Calculated properties

| crystal | symmetry | case | method | remark | result |
|---|---|---|---|---|---|
| decomposition of surface-bound CHCHCHCCH to surface-bound CHCCHCHC and hydrogen adatom on Cu(111) | - | - | optB88-vdW//rev-vdW-DF2 | the same calculation in rev-vdW-DF2 missed its lab check | transition-state energy relative to the adsorbed reactant 1.16 eV |
| bare TiSi2(001) in the C54 phase | - | MoCl5 adsorbed on a full inhibitor layer of butanethiol (bound by BuSH → C4H9S* + H*; 5.1 per nm²), 1.57 nm² surface unit cell | optB88-vdW//r²SCAN+rVV10 | not checked against measurements; the adsorbed precursor is ionized, so this holds only at about one per cell; the slab has a lower form | adsorption energy of the intact molecule, negative when bound -1.55 eV |
| amorphous HfO2 with 6.7 OH groups/nm² | - | N atom (bonded to H and 2 C; donating an H bond to O) of intact adsorbed imidazole, surface coverage 0.84 nm⁻² | r²SCAN+rVV10 | one small patch, and a learned potential made the glass | r(N-H) 1.01 Å; minimum N–C bond length 1.35 Å; longest N–C bond 1.38 Å; H···A contact length of the donated hydrogen bond (A = O) 2.22 Å; height above the topmost non-hydrogen atom of the adsorbate-free surface -0.5 Å |
| a-InGaZnO4 at a low density of 5.24 g/cm³ | - | O atom (bonded to 2 In, 1 Ga and 1 Zn; 2.65 Å from the defect) at an O vacancy holding one H (charge -1; as H on metal; the missing O was bonded to 2 In and 2 Zn; nearest metals In at 1.7 Å, Zn at 1.8 Å, In at 2.1 Å, Zn at 2.3 Å and Ga at 3.4 Å) | DFT (r2SCAN) | such values missed their lab check; a learned potential made the glass; it may ionize in a larger cell; metals trap two of the electrons, and in HSE06 such forms are almost never as stable as charge +1; the sign means little, as η is near 1 | ¹⁷O QCC (C_Q) -2.03 MHz; quadrupolar asymmetry 0.92 |
| orthorhombic Si2CN4 | Aea2, No. 41 | B incorporated on the Si sublattice (B_{Si}) | r²SCAN with HSE06 band edges + a polaron self-interaction correction | such peaks were too low in GaN; this method missed its lab check on levels | peak emission energy Eem for electron capture at charge 0 (if radiative) 3.20 eV |
| magnesium- and hafnium-codoped wurtzite AlN, with 12.5% and 12.5% of cation sites occupied, respectively | - | stress-free, single Al36Mg6Hf6N48 special quasirandom structure, lowest-barrier path found without constraints for polarization reversal in 48 formula units | DFT (r2SCAN) | not checked against measurements | ferroelectric switching barrier 63.4 meV per formula unit |
| reaction H2O + Si(OH)(OSiH3)2(NHSiH3) → SiH3(NH2) + Si(OH)2(OSiH3)2 in aqueous solution | - | in pure water, 1 M undissociated molecules, continuum solvation only | ωB97M-V/C-PCM//B3LYP-D4 | checked against only a few measurements | reaction free energy at 25 °C -40.8 kJ mol⁻¹ |
| RuOF2 + F channel of gas-phase RuOF3 dissociation | - | - | B2GP-PLYP-D3(BJ)//ωB97X-D3(BJ) | not checked against measurements | BDE(0 K) 2.93 eV |
| In-Ga-Zn oxide (amorphous, 2:1:3 metal atomic ratio) | - | Ga atom (bonded to 4 O; 3.34 Å from the defect) at interstitial H (charge +1; as a hydroxyl; nearest metals Ga at 2.4 Å, In at 2.6 Å, In at 2.7 Å, In at 2.8 Å and In at 3.1 Å) | DFT (r2SCAN) | such values missed their lab check; a learned potential made the glass | C_Q(⁷¹Ga) -20.6 MHz; quadrupolar asymmetry 0.27 |
| monoclinic Al8Mo3 | C2/m, No. 12 | interstitial Al (Al_{i}), β = 101° | RPBE + transition-state theory with r²SCAN vibrations | the same calculation in r2SCAN missed its lab check on diffusion in compounds; the path runs obliquely to this direction | log10(D_defect,c / cm² s⁻¹) at 300 °C -13.8 |
| Ga2O3 in the amorphous state | - | O atom (bonded to 3 Ga at 1.85 to 2.00 Å), defect-free quenched configuration #2 | HSE06 on r²SCAN geometries | such values missed their lab check; a learned potential made the glass | ¹⁷O QCC (C_Q) 4.87 MHz |
| dissociation of Al(N(CH3)2)2(Cp)* into Al(N(CH3)2)(Cp)* and N(CH3)2* on Al/Rh-terminated RhAl(110) | - | - | harmonic transition-state theory on RPBE//rev-vdW-DF2 | - | log10 kf(200 °C) in s⁻¹ 12.0; log10 kf(300 °C) in s⁻¹ 12.5; log10 kf(400 °C) in s⁻¹ 12.9; log10 of the reverse rate constant in s⁻¹ at 300 °C, per site at unit coverages 5.1; log10 γ at 300 °C, γ = reaction probability per gas-surface collision -7.4 |
| polar orthorhombic (Pca21) ZrO2 with Y on 12.5% of the cation sites and Ta on 12.5% of the cation sites | - | stress-free, one quasi-random Zr24Y4Ta4O64 cell, uniform polarization reversal with oxygen crossing the cation planes, through Pbcm | r²SCAN+rVV10 | - | saddle-point volume per cation site 33.41 Å3; calculated electronic band gap (at the transition state) 3.99 eV |
| gas-phase ligand exchange Ir(acac)(CO)2 + Al(CH3)3 → Ir(CH3)(CO)2 + Al(acac)(CH3)2 | - | acac: acetylacetonate | PBE0-D3(BJ)//ωB97X-D3(BJ) | not checked against measurements | enthalpy change of the reaction at 298 K -26.4 kJ mol⁻¹ |
| cyclo-C(CCH)CHCHCHCH adsorbed on the Al/Ir-terminated IrAl(110) surface | - | - | rev-vdW-DF2 | - | Bader charge on the adsorbate (net) -1.07 e; work-function difference between the surface with and without the adsorbate, one adsorbate per 1.02 nm² -0.84 eV; harmonic ν_max of the adsorbate 3140 cm-1 |
| bare TiN(100) | - | reaction Ru(dmbd)(CO)3 → Ru(dmbd)(CO)2* + CO* (dissociative adsorption; dmbd = 2,3-dimethylbutadiene), 1.16 nm² cell | RPBE//r²SCAN+rVV10 | r2SCAN+rVV10 missed its lab check on barriers | energy barrier measured from the adsorbed state 0.61 eV; ΔE‡ measured from the infinitely separated reactants 1.27 eV; overall kinetic barrier (largest cumulative energy climb between any state and a later one) 1.27 eV |